Task: estimate the r2SCAN result for Ti$_6$CN (space group P-31c).
Answer: calculated density 4.61 g/cm^3, E$_{compound}$ − E$_{competing}$ phases 58 meV per atom, atomization energy per atom 5.84 eV/atom and D(E$_F$) 0.75 per eV per atom

Task: estimate the r²SCAN+U result for CoO$_2$ (space group Pbcn).
Answer: calculated density 5.98 g/cm^3 and D(E$_F$) 0.113 per eV per atom